According to r2SCAN meta-GGA, D022 TaNi3 (I4/mmm) (remark: metallic, and in good metals electrons carry most of the heat) has an electronic thermal conductivity by Wiedemann Franz at 300 K of 76 W/(m K), a bulk over shear modulus of 2.33, a longitudinal sound speed of 5.57 km/s, a transverse sound speed of 2.91 km/s, a mean sound speed of 3.25 km/s, a Debye temperature of 423 K and a minimum lattice thermal conductivity of 1.2 W/(m K).